Formula	Symmetry	System	Method	Result
ZnGa2GeP4	I-4	-	DD-r²SCANH with spin-orbit coupling	lowest direct band-to-band transition energy minus band gap in DD-r2SCANH 0.20 eV
BiScS₃	No. 62	-	r²SCANh	calculated minimum direct band gap 2.75 eV; calculated band gap including spin-orbit coupling 2.11 eV; crystallographic density D_x 5.18 g cm⁻³; decomposition energy (negative if stable) 27 meV per atom
Tl₂SmCl₅	No. 62	-	r²SCAN+rVV10	B_0 27 GPa
Ga₂Al₅	No. 12	-	r2SCAN meta-GGA	mean atomic volume 16.3 Å³ per atom
ordered PbSe₀.₅S₀.₅	No. 166	temperature: 900, bands: hse06, carriers: electrons, doping: 19	strained cells' stresses (r²SCAN+rVV10)	longitudinal modulus used as AMSET input 99 GPa
HgZnBe₂S₄	No. 121	-	r2SCAN meta-GGA	mean atomic volume 18.2 Å³ per atom
FeRhO₃	No. 161	start: r²SCAN	DFT (r²SCAN)	E_g (r2SCAN starting point of G0W0) 1.08 eV
Cu₂HgGeTeS₃	No. 8	(010) facet	r²SCAN+rVV10	surface energy per unit area 0.56 J/m2
Pt5AlI2	I4/mmm	(001) surface	r²SCAN+D4	electron work function 3.98 eV
2H-barium nickelate	-	-	r²SCAN, harmonic	minimum optical phonon frequency at q = 0 (r2SCAN, imaginary given as negative) 32 cm⁻¹; largest vibrational wavenumber at the Brillouin-zone centre (r2SCAN, LO shift omitted) 648 cm⁻¹; ω_min at cell-doubling q-points (r2SCAN, negative if imaginary) -19 cm⁻¹; r²SCAN minimum phonon frequency (negative if imaginary, otherwise set to 0) -21 cm⁻¹; highest lattice vibrational frequency from the r2SCAN meta-GGA 660 cm⁻¹
InGaSe2	P-6m2	temperature: 300	r²SCAN+rVV10	highest directional κ_L at 300 K (r2SCAN+vdW) 13.4 W/(m·K); κ_L (avg., isotopically pure, 300 K, r2SCAN-BTE) 9.52 W/(m·K); four-phonon contribution to the total scattering rate of heat-carrying phonons at 300 K (BTE, r2SCAN) 11.8 %; thermal-conductivity-weighted median phonon mean free path at 300 K from r2SCAN BTE calculations 80.0 nm; lattice thermal conductivity along the a axis at 300 K from the Boltzmann transport equation with r2SCAN 13.45 W/(m·K); phonon thermal conductivity along b at 300 K from r²SCAN Boltzmann transport calculations 13.45 W/(m·K)
DyCoO3	Pnma	-	r²SCAN+U	crystallographic density D_x 8.77 g cm⁻³